DFT results

formula & symmetry & theory & remark & result & experiment \\
\hline
In$_2$S$_3$ & Pbam & hybrid DFT (HSE06) & - & calculated min. direct gap 2.11 eV; calculated fundamental gap including spin–orbit effects 2.11 eV & In2S3 (β, I41/amd): band gap = 2.0 eV; In2S3 (β, tetragonal, spinel type, I41/amd): smallest direct gap = 2.03 eV \\
MnSnI$_4$ & C2/m & hybrid DFT (HSE06) & - & calculated min. direct gap 2.64 eV; calculated fundamental gap including spin–orbit effects 2.50 eV & - \\
Ba$_2$PrSbO$_6$ & R$\bar{3}$ & hybrid DFT (HSE06) & 4f levels left out & calculated min. direct gap 5.81 eV; calculated fundamental gap including spin–orbit effects 5.71 eV; calculated minimum vertical band gap in the presence of SOC 5.81 eV & - \\
RaBe3O4 & P-62c & DFT (r2SCAN) & - & calculated min. direct gap 4.53 eV; calculated fundamental gap including spin–orbit effects 4.09 eV & - \\